Computed values

a-HfO2/a-InGa3Zn2O8 stack, Hf atom (bonded to 1 F at 1.95 Å and 5 O at 1.98 to 2.40 Å; bonded to the added F; 0.6 Å into the amorphous HfO2 from the interface) at an O vacancy with added 2 F (charge 0; 1.4 Å into the amorphous InGa3Zn2O8 from the interface) in a stack | r²SCAN ΔSCF on HSE06 geometries (remark: atoms' shifts narrowly missed their lab check; one small model of the interface; includes a wider rearrangement of the stack; the frozen core made Hf's shifts 21% too large in test molecules) | Hf 4f core-level shift relative to the same atom in the defect-free structure -0.35 eV
Pt(111)/m-HfO2(010)/Pt(111) MIM stack, Hf atom (bonded to 7 O at 2.03 to 2.57 Å; bonded to the added O; 2.9 Å into the monoclinic HfO2(010) from the electrode's outer plane) at interstitial O (1.9 Å into the monoclinic HfO2(010) from the electrode's outer plane) in a stack | PBEsol ΔSCF on r²SCAN geometries (remark: atoms' shifts narrowly missed their lab check; one small model of the interface; the frozen core made Hf's shifts 21% too large in test molecules) | Hf 4f core-level shift relative to the same atom in the defect-free structure -0.20 eV | initial-state contribution to the Hf 4f core-level shift relative to the same atom without the defect -0.33 eV | final-state (screening) contribution to the Hf 4f binding energy shift relative to the same atom in the defect-free structure 0.13 eV
amorphous SiO2 with a monoclinic HfO2(001) overlayer, Hf atom (bonded to 6 O at 1.95 to 2.33 Å; 2.2 Å from the defect's centre; 1.1 Å into the monoclinic HfO2 from the interface) at an O vacancy (charge +1; spin moment 1 μB; 0.8 Å into the monoclinic HfO2 from the interface) in a stack | HSE06 ΔSCF (remark: atoms' shifts narrowly missed their lab check; one small model of the interface; the mean of any spin-split line; includes a move of the unpaired electrons, which photoemission may not show; the frozen core made Hf's shifts 21% too large in test molecules) | Hf 4f core-level shift relative to the same atom in the defect-free structure 0.15 eV
β-silicon nitride, O–Hf complex (O_i–Hf_Si), charge -2, atom: Hf with 5 N at 2.00 to 2.95 Å and 1 O at 2.05 Å, part of the defect | PBEsol ΔSCF on r²SCAN geometries (remark: such values missed their lab check, which had only other elements; the frozen core may make Hf's shifts 10 to 20% too large) | Hf 4f XPS chemical shift vs. Hf on the Si site (q = 0) -1.04 eV
a-HfO2/1L-WS2 heterostructure, Hf atom (bonded to 5 O at 1.92 to 2.17 Å; 2.3 Å from the defect's centre; 6.7 Å into the amorphous HfO2 from the interface) at an O vacancy (charge 0; 5.2 Å into the amorphous HfO2 from the interface) in a stack | HSE06 ΔSCF on HSE06+D3(BJ) geometries (remark: atoms' shifts narrowly missed their lab check; one small model of the interface; the frozen core made Hf's shifts 21% too large in test molecules) | E_B − ⟨E_B⟩ for Hf 4f (average taken inside the amorphous HfO2 without the defect) -0.50 eV
MIM structure with a monoclinic HfO2(010) dielectric, TiN(001) electrodes and 7.5 × 10¹⁴ cm⁻² of excess O, Hf atom (bonded to 7 O at 2.05 to 2.40 Å and 1 F at 2.69 Å; bonded to the added F; 3.2 Å into the monoclinic HfO2(010) from the electrode's outer plane) at interstitial F (0.6 Å outside the electrode's outer plane) in a stack | PBEsol ΔSCF on r²SCAN geometries (remark: atoms' shifts narrowly missed their lab check; one small model of the interface; includes a wider rearrangement of the stack; atoms move off their sites; the shift's zero is unsure by a few tenths of an eV; the frozen core made Hf's shifts 21% too large in test molecules) | Hf 4f binding energy minus its mean over atoms 3 to 5.5 Å from the metal in monoclinic HfO2(010) without the defect -0.12 eV | Hf 4f initial-state BE shift relative to the average for atoms between 3 and 5.5 Å from the metal in pristine monoclinic HfO2(010) -0.07 eV | final-state (screening) component of the Hf 4f binding-energy shift with respect to the mean peak position 3–5.5 Å from the metal in monoclinic HfO2(010) without the defect -0.05 eV
a-HfO2/1L-WSe2 heterostructure, Hf atom (bonded to 6 O at 1.97 to 2.25 Å and 1 F at 2.13 Å; bonded to the added F; 2.3 Å into the amorphous HfO2 from the interface) at an O dangling bond (backed by two Hf) with F in place of the O (charge 0; 1.4 Å into the amorphous HfO2 from the interface) in a stack | PBEsol ΔSCF on HSE06+D3(BJ) geometries (remark: atoms' shifts narrowly missed their lab check; one small model of the interface; the frozen core made Hf's shifts 21% too large in test molecules) | Hf 4f core-level shift relative to the same atom in the defect-free structure 0.14 eV | initial-state contribution to the Hf 4f core-level shift relative to the same atom without the defect 0.12 eV | final-state (screening) contribution to the Hf 4f binding energy shift relative to the same atom in the defect-free structure 0.02 eV
a-HfO2/a-Al2O3 stack, Hf atom (bonded to 6 O at 2.02 to 2.41 Å; 2.2 Å from the defect's centre; 3.6 Å into the amorphous HfO2 from the interface) at an O vacancy (charge 0; 5.1 Å into the amorphous HfO2 from the interface) in a stack | PBEsol ΔSCF on HSE06 geometries (remark: atoms' shifts narrowly missed their lab check; one small model of the interface; the frozen core made Hf's shifts 21% too large in test molecules) | E_B − ⟨E_B⟩ for Hf 4f (average taken inside the amorphous HfO2 without the defect) -0.37 eV | initial-state Hf 4f CLS vs. the mean line of the defect-free a-HfO2 interior -0.04 eV | final-state shift ΔE_FS(Hf 4f) vs. the mean line inside a-HfO2 without the defect -0.33 eV
film of Hf0.5Zr0.5O2 on SiO2-covered Si(001), Hf atom (bonded to 5 O at 1.93 to 2.17 Å; 2.2 Å from the defect's centre; 0.8 Å into the amorphous SiO2 from the SiO2/Hf0.5Zr0.5O2 interface nearest the channel's lower face) at an O vacancy (charge 0; 0.8 Å into the amorphous SiO2 from the SiO2/Hf0.5Zr0.5O2 interface nearest the channel's lower face) in a stack | HSE06 ΔSCF (remark: atoms' shifts narrowly missed their lab check; one small model of the interface; atoms move off their sites; a final state kept from drawing electrons into an empty level; the frozen core made Hf's shifts 21% too large in test molecules; includes this model's interface dipole) | E_B − ⟨E_B⟩ for Hf 4f (average taken inside the amorphous Hf0.5Zr0.5O2 without the defect) 0.22 eV
a-HfO2/a-In3GaZn2O8 stack, Hf atom (bonded to 6 O at 1.94 to 2.68 Å; 3.2 Å from the defect's centre; 4.7 Å into the amorphous HfO2 from the interface) at an O vacancy (charge 0; 5.5 Å into the amorphous HfO2 from the interface) in a stack | HSE06 ΔSCF (remark: atoms' shifts narrowly missed their lab check; one small model of the interface; the frozen core made Hf's shifts 21% too large in test molecules) | E_B − ⟨E_B⟩ for Hf 4f (average taken inside the amorphous HfO2 without the defect) -0.54 eV
monoclinic hafnium oxide, W–C complex (WHf–CO), charge 0, on the O site with 3 Hf at 2.04 to 2.14 Å, atom: Hf with 6 O at 2.04 to 2.24 Å and 1 C at 2.20 Å, 2.2 Å from the defect | r²SCAN ΔSCF (remark: such values missed their lab check, which had only other elements; the frozen core may make Hf's shifts 10 to 20% too large) | E_B(Hf 4f) − E_B(Hf 4f, perfect crystal) -0.42 eV | initial-state component of the hafnium 4f XPS chemical shift, referenced to the defect-free host -0.24 eV | core-hole screening component of the hafnium 4f XPS chemical shift vs. the defect-free crystal -0.18 eV